First-principles data

| Formula | Space group | Case | Functional | Remark | Formation energy per atom [eV atom⁻¹] | experiment |
|---|---|---|---|---|---|---|
| SnCe$_2$SiO$_8$ | I-4m2 | - | SevenNet-l3i5 (machine-learned potential) | - | -2.70 | - |
| CoFe$_2$ | Fmmm | - | RPBE | doubtful: it includes the strain energy of another functional's geometry | 0.01 | - |
| InSc$_2$N$_3$ | C2/m | - | DFT (PBE) | - | -1.19 | - |
| Ti$_2$ZrHf$_2$S$_{10}$ | C2 | freestanding sheet, 1 monolayer | MACE-MPA-0+D3(BJ) (machine-learned potential) | - | -1.46 | - |
| AgTe2Se | I4/mmm | - | DFT (PBE) | - | -0.03 | - |
| Ge$_4$S$_2$SeTe | Pm | freestanding sheet, 1 monolayer | rev-vdW-DF2 | - | -0.18 | - |
| SbP$_2$ | P2$_1$/m | freestanding sheet, 1 monolayer | DFT-LDA | - | 0.37 | - |
| Pd$_2$Pt$_4$Si$_3$ | Amm2 | - | DFT (PBE) | - | -0.63 | - |
| Ge$_2$CO$_2$ | I-4m2 | - | r2SCAN+D3(BJ) | - | -0.81 | - |
| TiMo2IrO8 | P2/m | - | RPBE | doubtful: it includes the strain energy of another functional's geometry | -1.67 | - |
| AgCo$_3$ | I4/mmm | - | DFT (PBE) | - | 0.35 | - |
| Li$_2$Si | R-3m | - | DFT-LDA | doubtful: it includes the strain energy of another functional's geometry | -0.25 | - |
| Bi$_2$Cs$_4$AsCl$_3$ | Cm | - | MACE-MPA-0 (machine-learned potential) | - | -1.13 | - |
| Zr3Mn8Al | P3m1 | - | SevenNet-0 (machine-learned potential) | - | -0.21 | - |
| ScInAl2O6 | R3 | - | MACE-MPA-0 (machine-learned potential) | - | -2.88 | - |
| Bi2In2As3Br3 | Cm | - | PBE+D3 | doubtful: it includes the strain energy of another functional's geometry | -0.40 | - |
| Fe$_4$SeTe$_3$ | Amm2 | - | MACE-MPA-0 (machine-learned potential) | doubtful: it includes the strain energy of another functional's geometry | -0.08 | - |
| FeB-type TiSi | Pnma | - | vdW-DF-cx | doubtful: it includes the strain energy of another functional's geometry | -0.81 | formation enthalpy -39.2 kcal/mol (298 K) |
| Si4C2SnGe | I-4 | - | DFT-LDA | - | 0.24 | - |
| GeSiO$_4$ | P2$_1$/c | - | PBEsol+D3(BJ) | doubtful: it includes the strain energy of another functional's geometry | -2.35 | - |
| Mo$_3$WSeTe$_7$ | P3m1 | - | rVV10 | - | -0.18 | - |
| InTe | R3m | sheet, 1 layer | r2SCAN+D3(BJ) | doubtful: it includes the strain energy of another functional's geometry | -0.39 | - |
| L12 Zn$_3$Ti | - | - | optB86b-vdW | doubtful: it includes the strain energy of another functional's geometry | -0.20 | - |
| CoRuGeSi | P2$_1$ | - | DFT-LDA | doubtful: it includes the strain energy of another functional's geometry | -0.44 | - |
| rutile HfO$_2$ | - | - | DFT (PBEsol) | - | -3.63 | HfO2 (monoclinic, P21/c): formation enthalpy -1144.7 kJ/mol (298 K) |
| Al$_5$P$_3$Sb$_2$ | Cm | - | DFT (PBE) | - | -0.41 | - |
| WMoNbZr$_3$N$_6$ | Cm | - | MACE-MPA-0 (machine-learned potential) | - | -0.95 | - |
| AlInCo$_4$Fe$_2$ | R-3m | - | PET-OMat-S (machine-learned potential) | - | -0.13 | - |
| HfZrC$_2$ | R-3m | - | DFT-LDA | doubtful: it includes the strain energy of another functional's geometry | -0.97 | - |
| CrNbO4 | I-4m2 | - | DFT (PBEsol) | - | -2.38 | - |
| ZrHf$_5$N$_6$ | P-62m | - | PET-MAD-S 1.6 (machine-learned potential) | - | -1.92 | - |
| TaHfSi$_4$ | C2/m | - | MACE-MPA-0 (machine-learned potential) | - | -0.46 | - |